Simulation summary

| Crystal | Case | Theory | Ground-state partial charge on indium from Bader analysis [e] | Δq_Bader(In) relative to the pristine bulk [e] |
|---|---|---|---|---|
| c-In₂O₃ | substitutional tellurium on the oxygen site, charge +2, atom: In with 4 O at 2.05 to 2.17 Å and 1 Te at 2.60 Å, 2.6 Å from the defect | DFT-r2SCAN | 1.69 | -0.24 |